r2SCAN meta-GGA run on Cu4InGa [C2/m, No. 12] finished: Fermi-level density of states = 0.28 per eV per atom
r2SCAN meta-GGA run on α-CaAlF5 finished: size of the Al NMR quadrupolar coupling C_Q = 8.41 MHz, highest-frequency Al NQR line = 2.26 MHz
r2SCAN meta-GGA run on CuReF6 [Cc, No. 9] finished: absolute value of the spin moment μ_S at the Cu site (SOC included) = 0.61 Bohr magnetons, absolute value of the spin moment μ_S at the Re site (SOC included) = 1.27 Bohr magnetons, total spin mag. moment incl. SO coupling = 1.94 μB per formula unit
r2SCAN+U run on MnGa2MoO6 [C2/c, No. 15] finished: single-crystal elastic constant C46 = 9.4 GPa
r2SCAN meta-GGA run on Y4ScIn5 [P4/mmm, No. 123] finished: reflectivity at 450 nm = 60 %, reflectivity at 550 nm = 58 %, reflectivity at 633 nm = 60 %, reflectivity at 650 nm = 60 %
HSE06 hybrid DFT run on SnSi2S6 [C2/c, No. 15] finished: theoretical bandgap energy = 2.72 eV
HSE06 hybrid DFT run on Cs2NbIBr5 [I4mm, No. 107] finished: largest magnitude of the magnetisation integrated over one Nb-centred atomic sphere = 0.70 Bohr magnetons
r2SCAN meta-GGA run on LaIr4Ga [P6/mmm] finished: real permittivity ε′ at 633 nm = -4.1, imaginary part of the dielectric constant at a wavelength of 633 nm = 26
r2SCAN+rVV10 run on SnSbP [Cm] finished: abs. cross section per particle volume (small sphere in water, 400–700 nm) = 11 μm²/μm³, abs. cross section per particle volume (small sphere in water, 700–1350 nm) = 2.9 μm²/μm³
r2SCAN meta-GGA run on Y2Cu3AlGe4 [P-4m2] finished: interband ε_2 at 0.5 eV = 83, interband ε_2 at 0.75 eV = 32, interband ε_2 at 1 eV = 27, interband ε_2 at 1.25 eV = 24, interband ε_2 at 1.5 eV = 27, interband ε_2 at 2 eV = 23
r2SCAN meta-GGA run on BiMgO2F [P4mm, No. 99] finished: number of 6s electrons per bismuth atom in filled states = 1.7, occupied Bi 6s band center relative to the valence band maximum = -7.72 eV, number of 6p electrons per bismuth atom in filled states = 1.4, occupied Bi 6p band center relative to the valence band maximum = -2.83 eV, number of 2p electrons per oxygen atom in filled states = 5.2, occupied O 2p band center relative to the valence band maximum = -1.82 eV
r2SCAN meta-GGA run on Sc2Cu3Al5 [Cmc21, No. 36] finished: E_form = -0.43 eV atom⁻¹